Simulation summary

| compound | space group | case | method | remark | net spin magnetization integrated over the cell [μ_B] | largest atomic spin magnetic moment [μ_B] |
|---|---|---|---|---|---|---|
| Al5As4Sb | Cm, #8 | neutral V_{Al} defect (site 5 of 5), 50-atom cell | r²SCAN+D4 | doubtful: the moment doesn't fit the electron count, so bands are partly filled on this k-mesh | 0.745 | 0.261 |